SrHg2CdF8 (I-4m2, tetragonal) | r2SCAN | mean Bader basin volume (Sr) 15.8 Å³ | mean Bader basin volume (Hg) 17.4 Å³ | mean Bader basin volume (Cd) 14.1 Å³ | mean Bader basin volume (F) 13.4 Å³
TaMn8Ru3 (P3m1) | r2SCAN | mean Bader basin volume (Ta) 14.6 Å³ | mean Bader basin volume (Mn) 11.3 Å³ | mean Bader basin volume (Ru) 17.6 Å³
BeAl2Po4 (I-4, tetragonal) | r²SCAN+rVV10 | mean Bader basin volume (Be) 4.1 Å³ | mean Bader basin volume (Al) 11.0 Å³ | mean Bader basin volume (Po) 48.5 Å³
NiAlP (F-43m) | r2SCAN | mean Bader basin volume (Ni) 15.4 Å³ | mean Bader basin volume (Al) 5.2 Å³ | mean Bader basin volume (P) 19.4 Å³